Computed values

r2SCAN meta-GGA run on K2Ag2SnSe4 [P2/c] finished: formation energy per atom = -0.8 eV atom⁻¹
r2SCAN meta-GGA run on lunar caustic [R3c] finished: formation energy per atom = -0.3 eV atom⁻¹ [observed: AgNO3 (Pbca): formation enthalpy = -123.1 kJ/mol (298 K)]
HSE06 hybrid DFT run on CaW2O6 [Imma], no spin finished: formation energy per atom = -2.3 eV atom⁻¹
r2SCAN meta-GGA run on Sc2Rh3In [R-3m] finished: formation energy per atom = -0.7 eV atom⁻¹